Calculations on the Vac_Pt^0 defect (site 1 of 2) in hexagonal NpPt3 [P6_3/mmc] (32-atom cell) with PBEsol yield an electronic DOS in a window of about ±0.4 eV centered on the Fermi energy of 1.982 states/eV per atom, a degree of spin polarisation around EF of 91.45 %, a total spin moment per cell of 25.08 μ_B and a maximum site-projected spin moment of 3.001 μ_B.